Formula; System; Theory; Remark; Out-of-plane electric field in the film (negative if it opposes the polarization) [MV/cm]
shorted FeCAP made of (001)-oriented Pca21 Hf0.5Zr0.5O2 and Mo(110) electrodes; 8 cation planes thick, ordered alloy, bcc Mo strained to fit the film, abrupt single-domain model, polarization counted from cubic fluorite, with Ta in place of all the outermost cations and 1/2 O added for each outermost cation at its top interface, polarized toward the top interface; LDA on r²SCAN+rVV10 geometries; not checked against measurements; -1.9
shorted FeCAP made of (111)-oriented Pca21 Hf0.5Zr0.5O2 and Ru(0001) electrodes; 6 cation planes thick, ordered alloy, hcp Ru strained to fit the film, abrupt single-domain model, polarization counted from cubic fluorite, with Ta in place of all the outermost cations and 1/2 O added for each outermost cation at its top interface, polarized toward the top interface; RPBE on r²SCAN+rVV10 geometries; "not checked against measurements; the film became distorted at an interface"; -2.6
shorted FeCAP made of (001)-oriented Pca21 Hf0.5Zr0.5O2 and W(110) electrodes; t = 8 cation layers, ordered alloy, bcc W strained to film, monodomain, abrupt interfaces, P = 0 for cubic fluorite, +1/6 O per outermost cation at top interface, P down (away from top); TASK on r²SCAN+rVV10 geometries; not checked against measurements; 1.7